Computed values

Task: estimate the r2SCAN meta-GGA result for MgO (P3m1) (+2.4% shear, axes [1$\bar{1}$00] and [11$\bar{2}$0]).
Answer: avg. NN distance r$_{NN}$ 1.971 Å, minimum distance from O to its nearest neighbors 1.968 Å and longest center-to-vertex distance in the O coordination polyhedron 1.995 Å

Task: estimate the PET-MAD-S 1.6 (machine-learned potential) result for W3TaN4 (Pm).
Answer: enthalpy of formation -0.33 eV per atom